formula; space group; theory; result
BaAgAs; P63/mmc; HSE; "calculated least direct gap 0.69 eV; calculated band gap with spin-orbit coupling 0.64 eV"
monoclinic K2Ni(C4O2S2)2·2H2O; P21/c; HSE; "calculated least direct gap 2.65 eV; calculated band gap with spin-orbit coupling 2.63 eV"
hexagonal Co2SrBaO6; P-6m2; r2SCAN+U; calculated least direct gap 1.46 eV
monoclinic AmO8I2; P21/c; HSE; calculated least direct gap 2.99 eV